Calculated properties

compound, space group, case, method, remark, result
MoPd7, I4/mmm, "(100) surface, 3.9 Å film", GGA-PBEsol, -, density of states within about 0.2 eV of the Fermi level 0.948 states/eV per atom
tetragonal ZrNiSi, "P4/nmm, No. 129", "(001) face, t_film = 6.3 Å", TM, -, density of states within about 0.2 eV of the Fermi level 0.499 states/eV per atom
tetragonal Hf4ZrC5, "I4/mmm, No. 139", "(110) face, t_film = 9.2 Å", GGA-PBEsol, -, density of states within about 0.2 eV of the Fermi level 0.165 states/eV per atom
Pd2AsTe, -, "(11-20) film, about 8 Å thick, with Se for the outermost Te", r²SCAN, doubtful, density of states within about 0.2 eV of the Fermi level 0.415 states/eV per atom
WRh, -, "(110)-oriented film, approx. thickness: 8 Å, orientation: {100} (parent cubic basis)", r²SCAN, -, density of states within about 0.2 eV of the Fermi level 0.937 states/eV per atom
Ti2NbC, -, "(100) film, about 10 Å thick (on the ordered crystal's own axes)", HSE, -, density of states within about 0.2 eV of the Fermi level 0.713 states/eV per atom
Zr3Ti2Ag, P4/mmm, "(110) surface, 10.8 Å film", r²SCAN, -, density of states within about 0.2 eV of the Fermi level 1.316 states/eV per atom
Ti3Nb2Ru5, P4/mmm, "(101) surface, 9.0 Å film", HSE, -, density of states within about 0.2 eV of the Fermi level 0.455 states/eV per atom
Hf2MnIn, P4/mmm, "(110) surface, 4.4 Å film", v2-sregTM, -, density of states within about 0.2 eV of the Fermi level 0.804 states/eV per atom
cubic BaBi3, "Pm-3m, No. 221", "(311) face, t_film = 9.1 Å", HSE12s, doubtful, density of states within about 0.2 eV of the Fermi level 0.358 states/eV per atom
tetragonal HfRu2Si2, "I4/mmm, No. 139", "(100) face, t_film = 8.1 Å", WC, -, density of states within about 0.2 eV of the Fermi level 0.591 states/eV per atom
tetragonal V4Co5, "I4/mmm, No. 139", "(110) face, t_film = 10.7 Å", GAM, -, density of states within about 0.2 eV of the Fermi level 1.345 states/eV per atom
tetragonal Ta2MoPd, "P4/mmm, No. 123", "(110) face, t_film = 11.4 Å", r2SCAN-L, doubtful, density of states within about 0.2 eV of the Fermi level 0.746 states/eV per atom
LaIrAl, Pnma, "(010) surface, 8.5 Å film", optB88-vdW, -, density of states within about 0.2 eV of the Fermi level 0.610 states/eV per atom
RhPt4, -, "(110)-oriented film, ≈9-Å-thick layer, film plane {210} in the underlying cubic frame, outermost Pt exchanged for Co", GGA-PBEsol, -, density of states within about 0.2 eV of the Fermi level 1.856 states/eV per atom; spin polarisation near the Fermi level -24.77 %; largest spin moment on one atom 2.100 μB
rhombohedral Nb3PdS6, "R-3, No. 148", "(11-20) face, t_film = 8.7 Å", r²SCAN, -, density of states within about 0.2 eV of the Fermi level 0.387 states/eV per atom
tetragonal CaNiCN, "P4/nmm, No. 129", "(100) face, t_film = 8.6 Å", GGA-PBEsol, -, density of states within about 0.2 eV of the Fermi level 0.448 states/eV per atom
orthorhombic V4NiGa, "Cmmm, No. 65", "(100) face, t_film = 9.8 Å", r2SCAN+rVV10, -, density of states within about 0.2 eV of the Fermi level 0.973 states/eV per atom
tetragonal SrRh2Ga2, "I4/mmm, No. 139", "(100) face, t_film = 4.3 Å", r²SCAN, doubtful, density of states within about 0.2 eV of the Fermi level 0.462 states/eV per atom
CaZn2GaAl, I-4m2, "(100) surface, 10.1 Å film", GGA-PBEsol, doubtful, density of states within about 0.2 eV of the Fermi level 0.405 states/eV per atom
orthorhombic YNiCu, "Pmma, No. 51", "(110) face, t_film = 9.4 Å", HSE, doubtful, density of states within about 0.2 eV of the Fermi level 0.430 states/eV per atom
CaNi4Sn2, I4/mcm, "(101) surface, 13.6 Å film", r2SCAN+rVV10+SOC, -, density of states within about 0.2 eV of the Fermi level 0.630 states/eV per atom
orthorhombic Ta11Nb, "Cmmm, No. 65", "(010) face, t_film = 20.9 Å", rev-vdW-DF2, -, density of states within about 0.2 eV of the Fermi level 1.336 states/eV per atom
trigonal CaIn2Ge2, "P-3m1, No. 164", -, TM, -, density of states within about 0.2 eV of the Fermi level 0.129 states/eV per atom